Simulation summary

HSE12 gives a (110)-oriented In₂SeS surface in #31 (11.4 Å film) a calculated band gap of 1.55 eV. HSEsol predicts that the (110) surface of LaNiBi in F-43m (4.7 Å film) (remark: doubtful: it includes the strain energy of another functional's geometry) has an E_surf of 0.91 J m⁻². DFT-r2SCAN predicts that a (110)-cut slab of SrTcO₃ (about 10 Å thick (on the ordered crystal's own axes), with Se for the outermost O) has an E_vac − E_VBM of 4.56 eV. DFT-PBEsol predicts that a (010)-oriented FeCo₃Pd₃ surface in #44 (7.1 Å film) has a net magnetization of 1.35 μB per atom. rev-vdW-DF2 predicts that a (101)-oriented MoNi₄ surface in #87 (11.9 Å film) (remark: doubtful: it includes the strain energy of another functional's geometry) has an E_surf of 3.00 J m⁻². DFT-HSE06 gives a neutral silver antisite on the indium site (site 1 of 2) in AgIn in #191 (36-atom cell, In-rich) (remark: doubtful: it includes the strain energy of another functional's geometry) a defect formation enthalpy ΔH_f of 0.39 eV. PBEsol+DMFT gives NbPtS3Te in Pm a calculated band gap of 0.00 eV. DFT-HSE06 predicts that a (112̄0)-oriented KScSe₂ surface in #160 (9.8 Å film) has an electron affinity of 2.36 eV. PET-OMat-S (machine-learned potential) gives Ag₄MoWO₈ in #216 a mean atomic volume of 15.2 Å³/atom. DFT-PBEsol gives CaGaI₃ in #12 a lowest optical phonon frequency at Γ (imaginary shown as negative) of 20.29 cm-1, a ⟨ε_∞⟩ of 4.878 and a directionally averaged long-wavelength refractive index of 2.209. DFT-HSE06 gives the (10-10) surface of In2S in P31m (17.1 Å film) a calculated direct gap E_g,dir of 0.447 eV. GAM predicts that a (100)-oriented Ta₄Ga₂C surface in #55 (3.6 Å film) has a calculated band gap of 0.00 eV. vdW-DF-C09 gives a (0001)-oriented CoNi surface in #166 (8.0 Å film) a net magnetization of 1.15 μB per atom. DFT-PBEsol gives a (112̄0)-cut slab of PtAu₃ (about 7 Å thick ({110} on the underlying cubic axes), with Ni for the outermost Au) an avg. NN distance r_NN of 2.508 angstrom, a height difference Δz between the highest and lowest atoms of 5.050 angstrom and a minimum distance d_min from a substitution site to any atom in the rest of the slab of 2.473 angstrom. DFT-r2SCAN gives a neutral iodine antisite on the chlorine site (site 2 of 3) in VCl₂I in #38 (32-atom cell, from the pure elements) (remark: doubtful: it includes the strain energy of another functional's geometry) a defect formation enthalpy ΔH_f of 1.16 eV. HISS gives TaPt₈ in #139 a calculated band gap of 0.00 eV. DFT-HSE06 gives a (112̄0)-oriented Au₃Ag₃In₂ surface in #156 (7.4 Å film) (remark: doubtful: it includes the strain energy of another functional's geometry) an E_surf of 0.56 J m⁻². DFT (LDA) gives a (010)-oriented CoGa₂ surface in #63 (12.6 Å film) a density of states N(E) averaged over approximately E_F ± 0.2 eV of 0.442 states/eV per atom. DFT-PBEsol predicts that Ge substituting for Ga (site 2 of 3) in U3Ga5 in Cmmm (10% Ge) has a unit cell dimension a of 7.991 angstrom, a lattice constant b of 9.055 angstrom, a c-axis lattice parameter of 3.920 angstrom, a mean dopant–neighbour distance over the 12 closest atoms of 2.958 angstrom and a relative change in mean atomic volume of 0.675 %. DFT-HSE06 gives the (11-20) surface of Pb2Cd2SnSe5 in R-3m (6.3 Å film) an electron affinity of 4.34 eV. DFT-HSE06 predicts that the (10-10) surface of Ni7Cu2 in P-62m (17.6 Å film) has a net magnetization of 0.63 μB per atom. DFT-HSE06 gives a manganese-on-vanadium substitution (10-fold site) in SrV₃O₇ in #59 (1 in 12) a calculated widest band gap in the vicinity of the Fermi level of 3.084 eV, a calculated energy gap between occupied and unoccupied states of 3.084 eV, a net μ_spin per cell of 14 Bohr magnetons and a largest atomic spin magnetic moment of 2.409 Bohr magnetons. r²SCAN+D3(BJ)-ATM gives a (110)-oriented Sr₂Ir surface in #225 (7.6 Å film) an E_surf of 0.81 J m⁻². r²SCAN+D3(BJ) gives a neutral vacant iodine site (4-fold site) in O₂I in #14 (24-atom cell) a mean outward displacement of first-shell atoms from the defect site of 0.409 angstrom and a maximum host-atom displacement Δr_max of 2.105 angstrom.